Compound	Symmetry	Theory	Bulk modulus [GPa]
magnesium niobium oxide (MgNb₄O₁₀)	P1	r2SCAN	161
yttrium magnesium titanium sulfide (YMgTiS₄)	Imma	r2SCAN	72